First-principles data

Q: What does r2SCAN give for tetragonal PdCu$_{3}$ (No. 139)?
A: The formation energy per atom is -0.10 eV atom⁻¹.

Task: estimate the r2SCAN result for IrZnIn2 (P42/mnm).
Answer: formation energy per atom -0.33 eV atom⁻¹

Q: What does r2SCAN+U give for cubic Y$_{3}$Al$_{3}$Cr$_{2}$O$_{12}$ (No. 230)?
A: The formation energy per atom is -3.41 eV atom⁻¹.

Q: What does r2SCAN give for monoclinic Pd$_{6}$Ag$_{5}$Zn (No. 10)?
A: The formation energy per atom is -0.17 eV atom⁻¹.

Q: What does PBEsol give for Hf3Be4C5 (R-3m)?
A: The formation energy per atom is -0.59 eV atom⁻¹.

Task: estimate the r2SCAN+rVV10 result for honeycomb lithium iridate.
Answer: formation energy per atom -1.58 eV atom⁻¹

Task: estimate the r2SCAN result for C15 KBi$_{2}$.
Answer: formation energy per atom -0.35 eV atom⁻¹

Task: estimate the PBEsol result for rhombohedral ScTiN$_{2}$ (No. 166).
Answer: formation energy per atom -2.01 eV atom⁻¹

Task: estimate the PBE0 result for monoclinic bismuth orthoborate (No. 14).
Answer: formation energy per atom -1.87 eV atom⁻¹

Task: estimate the r2SCAN result for ZnBe31O32 (P3m1).
Answer: formation energy per atom -2.91 eV atom⁻¹

Q: What does r2SCAN give for hexagonal Hf$_{8}$S (No. 189)?
A: The formation energy per atom is -0.27 eV atom⁻¹.

Q: What does r2SCAN give for ScNi4As2 (P42/mnm)?
A: The formation energy per atom is -0.61 eV atom⁻¹.

Task: estimate the r2SCAN+rVV10 result for Cd2AsBr (#10).
Answer: formation energy per atom -0.47 eV atom⁻¹

Task: estimate the r2SCAN+U result for V5O6 (P-1).
Answer: formation energy per atom -2.31 eV atom⁻¹

Q: What does HSE06 give for Al4Si4C7 (P-3m1)?
A: The formation energy per atom is -0.14 eV atom⁻¹.

Task: estimate the r2SCAN+rVV10 result for rhombohedral CaGa$_{2}$Si$_{2}$As$_{2}$ (No. 166).
Answer: formation energy per atom -0.54 eV atom⁻¹

Q: What does r2SCAN give for monoclinic Ca$_{2}$SnGeTe$_{4}$ (No. 8)?
A: The formation energy per atom is -1.02 eV atom⁻¹.

Q: What does r2SCAN+rVV10 give for trigonal Sc$_{2}$Cd$_{2}$O (No. 164)?
A: The formation energy per atom is -1.40 eV atom⁻¹.

Task: estimate the r2SCAN result for MgV2Co3Sb3 (Imm2).
Answer: formation energy per atom -0.28 eV atom⁻¹

Q: What does vdW-DF3-opt2 give for hexagonal Ta$_{3}$S$_{4}$ (No. 176)?
A: The formation energy per atom is -1.08 eV atom⁻¹.

Q: What does r2SCAN+U give for tetragonal TlAlTiSiO$_{6}$ (No. 88)?
A: The formation energy per atom is -2.89 eV atom⁻¹.

Task: estimate the r2SCAN result for cubic ScPtAs (No. 216).
Answer: formation energy per atom -1.25 eV atom⁻¹

Q: What does r2SCAN give for tetragonal MgV$_{2}$O$_{4}$ (No. 141)?
A: The formation energy per atom is -2.77 eV atom⁻¹.

Q: What does r2SCAN give for triclinic Fe$_{3}$Ga$_{2}$Al$_{6}$ (No. 2)?
A: The formation energy per atom is -0.20 eV atom⁻¹.